Calculations on N₄Sc₆Si(114) (I4/mmm) with PBEsol yield a surface energy of 1.40 J/m².
Calculations on Cs3InSb2 (Ibam) with r²SCAN+rVV10 yield a formation energy of -0.61 eV per atom.
Calculations on Dy2MgGe2 (P4/mbm) with r²SCAN yield a volume of 22.1 Å³ per atom.
With r²SCAN, we obtain for the (111) surface of Os2TiAl (P4/mmm) a work function of 4.92 eV.
Calculations on BeCl2 (I-42d) with r²SCAN+rVV10 yield a shear modulus of 18 GPa and a Young's modulus of 42 GPa.
Calculations on CdP₂ (Pna2₁) with AMSET without the carriers' screening of phonons (r²SCAN's bands fitted to HSE06's, with spin-orbit coupling) yield a share of polar phonons in the pure crystal's scattering of electrons at 900 K of 93 %, a ratio of the best axis's peak power factor with electrons at 900 K by AMSET to the worst axis's at that doping of 4.1, a peak power factor with electrons at 900 K by AMSET along the best axis of 39.9 μW/(cm K²), a conductivity with 10¹⁹ electrons per cm³ at 900 K by AMSET of 21 S/cm and a mobility with 10¹⁹ electrons per cm³ at 900 K by AMSET of 13 cm²/(V s).
With r²SCAN, we obtain for Mg3Hf5N8 (R-3m) a density of 9.95 g/cm³, an energy above competing phases of 20 meV/atom, a cohesive energy of 6.44 eV/atom and a states at Fermi level of 0.13 per eV per atom.
Calculations on the (112) surface of HfTa2Sb (P42/mmc) with r²SCAN+rVV10 yield a surface energy of 1.79 J/m².
Calculations on beta-V2O5 (P21/m) (temperature: 900, bands: hse06, carriers: electrons, doping: 19) with r²SCAN's bands fitted to HSE06's (with spin-orbit coupling) yield a band gap of the bands used, in HSE06 with spin-orbit coupling of 2.89 eV.
With Meep, on r²SCAN+D4 with the gap of HSE06, we obtain for Bi₂CdS₄ (R3̄m) a wire-grid extinction ratio at 365 nm of 40.0 dB and a wire-grid transmittance at 365 nm of 49 %.
With r²SCAN+rVV10, we obtain for BaLaO₆Sn₂ (R32) a least plasma energy over polarisations of 3.38 eV, a ratio of the second-greatest to the greatest of the three principal plasma energies of 1, a share of sunlight that a flat surface absorbs of 66 %, a transmittance of daylight through a film 10 nm thick of 95 %, a plasmonic quality −ε1/ε2 at 633 nm of 0.00 and a reflectance at 633 nm of 2 %.
With r²SCAN, we obtain for HfN₂Ti₂ (Immm) a shear modulus of 142 GPa and a Young's modulus of 348 GPa.
Calculations on O₈SnTi₃ (Immm) with r²SCAN yield a density of 4.98 g/cm³, an energy above competing phases of 37 meV/atom and a cohesive energy of 6.26 eV/atom.
Calculations on Zr4O5N2 (I4cm) with HSE06 yield a formation energy of -3.00 eV per atom.
With r²SCANh, we obtain for Ga₇P₈Sc (F4̄3m) a volume of 20.9 Å³ per atom.
Experimentally, GeSe (Pnma) has a density of 5.6 g/cm³ and a cohesive energy of 642 kJ/mol (heats of formation). Calculations on orthorhombic GeSe with r²SCAN yield a density of 5.08 g/cm³, an energy above competing phases of 36 meV/atom and a cohesive energy of 3.41 eV/atom.
Calculations on InSnTe₃Y (P3m1) with r²SCAN+rVV10 yield a bulk modulus of 35 GPa.
With r²SCAN, we obtain for B₂Co₂Dy(103) (I4/mmm) (NM calculation) a surface energy of 2.25 J/m².
With r²SCAN+rVV10, we obtain for CaCo₂O₆Si (C2/m) a bulk modulus of 144 GPa.
Calculations on Ge₅O₂₀Si₂Sn₃ (P2) with r²SCAN yield a shear modulus of 139 GPa and a Young's modulus of 349 GPa.
In experiments on Li2O3Ti (C2/c), the density is 3.42 g/cm³. With r²SCAN+U, we obtain for Li₂O₃Ti (Cmc2₁) a density of 2.75 g/cm³ and an energy above competing phases of 78 meV/atom.
With r²SCAN, we obtain for O₄RuTi (Cmmm) a theoretical band gap of 0.00 eV.
Calculations on the (10-10) surface of CsTaF6 (R-3) with r²SCAN yield a surface energy of 0.13 J/m².
With r²SCAN, we obtain for Sr5Ga6O14 (P21/c) a bulk modulus of 97 GPa.